Simulation summary

Q: What does HSE06 on r2SCAN geometries give for substitutionally Ga-doped w-CdS (P6₃mc), Ga_Cd at 2.78% site fraction of the Cd sublattice, 5.5×10²⁰ cm⁻³ (periodic array of neutral dopants, at the undoped r2SCAN+rVV10 lattice, no spin-orbit coupling) (remark: not checked against measurements)?
A: The electron Fermi energy (EF − Ec) from the unperturbed host band structure at the same carrier concentration is 0.954 eV and the N(EF) of the undoped host with rigid bands filled to the same electron concentration is 1.2e+21 per eV per cm³.

Q: What does r2SCAN+rVV10 on rev-vdW-DF2 geometries give for an ordered monolayer of the amine C12H27N (R-NH2 → RNH2*, R = dodecyl) on bare Nb(110) surface (remark: not checked against measurements; a small difference, which magnifies errors)?
A: The reaction energy ΔEr per molecule inserted into the monolayer (from 3.72 to 4.34 molecules/nm², negative if downhill) is -1.3 eV and the reaction energy ΔEr per molecule inserted into the monolayer (from 4.34 to 5.21 molecules/nm², negative if downhill) is -1.7 eV.